gaseous Te(OMe)2, name: dimethoxotellurium
functional: ωB97M-V without VV10//ωB97X-D3(BJ)
dipole moment: 0.04 D

amorphous SiO2 film surface with an areal OH density of 4.1/nm², MoCl5 adsorbed, 1.45 nm² periodic slab, gas held at 10 Pa
functional: transition-state theory on HSE06-D3(BJ)//r2SCAN+rVV10
remark: not checked against measurements; one patch of a glass that a learned potential made; the slab has a lower form
log10 of the equilibrium fractional coverage by the intact molecule, ignoring reactions (250 °C): -3.5

reaction cyclo[CH2CH2CH2CH2CH]* → cyclo[CH2CH2CH2CHCH]* + H* on Si-terminated TaSi2(10-12)
functional: optB88-vdW//rev-vdW-DF2
remark: the same calculation in rev-vdW-DF2 missed its lab check
activation barrier from the adsorbed reactant: 1.11 eV

WSi2 [I4/mmm], free-standing 1.26 nm diameter [100] nanowire, 30 atoms per repeat, as W10Si20
functional: PBEsol + non-self-consistent spin-orbit coupling on rescaled r2SCAN geometries
density of states at the Fermi level: 0.552 states/(eV atom)

Y/Ti co-doped Hf0.5Zr0.5O2 (6.25/3.12 cat.%, antipolar o-phase, Pbca) with 1.56% of its O sites vacant for charge balance, no applied stress, one SQS realization with cell contents Zr15Hf14Y2TiO63
functional: HSE06 on r2SCAN+rVV10 geometries
remark: not checked against measurements
computed band gap (counting any defect levels): 4.87 eV

amorphous In-Ga-Zn oxide (In:Ga:Zn = 1:2:1), O atom (bonded to 2 Ga and 1 Zn; 2.84 Å from the defect) at interstitial H (charge +1; as a hydroxyl; nearest metals Zn at 2.4 Å, Zn at 2.5 Å, Zn at 2.7 Å, Ga at 3.1 Å and Ga at 3.1 Å)
functional: LAK on r2SCAN geometries
remark: such values missed their lab check; a learned potential made the glass
quadrupole coupling C_Q of ¹⁷O: 4.58 MHz

dissociative electron attachment to gas-phase CHBr3 yielding Br⁻ and CHBr2
functional: PBE0-D3(BJ)//ωB97X-D3(BJ)
remark: not checked against measurements
thermochemical threshold energy at 0 K: -0.78 eV

InGaZnO4 in the amorphous phase, O atom (bonded to 2 Ga and 1 Zn; 3.65 Å from the defect) at interstitial H (charge +1; as a hydroxyl; nearest metals Zn at 2.3 Å, Ga at 2.5 Å, Zn at 2.6 Å, Ga at 2.7 Å and Zn at 3.4 Å)
functional: DFT-r2SCAN
remark: such values missed their lab check; a learned potential made the glass
quadrupole coupling C_Q of ¹⁷O: 4.86 MHz
field-gradient asymmetry η: 0.07

extra Li atom in methyl-doped organosilicate glass (SiCOH) at one CH3 to three Si, defect charge +1, ensemble average over cells
functional: DFT-r2SCAN
remark: the glass is a bond-switching model
Bader charge of Li (at the transition state of migration): 0.93 e
net spin moment (at the transition state of migration): 0 μB
distance from Li to its nearest atom (at the transition state of migration): 1.99 Å
strain energy of the glass (at the transition state of migration): 0.61 eV

bare W(110) facet, reaction H2O → OH* + H* (dissociative adsorption), periodic surface cell, 1.13 nm²
functional: transition-state theory on rev-vdW-DF2//r2SCAN+rVV10
remark: r2SCAN+rVV10 missed its lab check on barriers
log10 of the rate constant of crossing the barrier in s⁻¹ (from the adsorbed state, 100 °C): 8.4
log10 of the rate constant of crossing the barrier in s⁻¹ (from the adsorbed state, 200 °C): 9.2
log10 of the rate constant of crossing the barrier in s⁻¹ (from the adsorbed state, 300 °C): 9.7
log10 of the rate constant of crossing the barrier in s⁻¹ (from the adsorbed state, 400 °C): 10.1

aqueous Si-O scission with the H3PO4/H3O⁺ pair as the etchant (Si(OH)3-OSiH3 cluster for SiO2), associative mechanism, 3 additional explicit waters, preformed etchant complex at 1 mol/L
functional: ωB97M-V/SMD//B3LYP-D4
remark: this method missed its lab check; the change with temperature is unreliable; a lower path may exist
Gibbs energy barrier at 80 °C (largest rise from the reactants or any minimum reached first): 78.9 kJ/mol
log10 of the Eyring rate per bond in s⁻¹ (80 °C, 1 mol/L of preassociated etchant): 1.2
Gibbs energy barrier at 160 °C (largest rise from the reactants or any minimum reached first): 95.9 kJ/mol
log10 of the Eyring rate per bond in s⁻¹ (160 °C, 1 mol/L of preassociated etchant): 1.4

two-atom system of uncharged Si and Mo in free space, for the lowest-energy unrestricted determinant found
functional: scalar-relativistic r2SCAN
expectation value of S² (0.2 Å apart): 2.00
expectation value of S² (0.25 Å apart): 2.00
expectation value of S² (0.3 Å apart): 2.00
expectation value of S² (0.35 Å apart): 2.00
expectation value of S² (0.4 Å apart): 0.00
expectation value of S² (0.45 Å apart): 0.00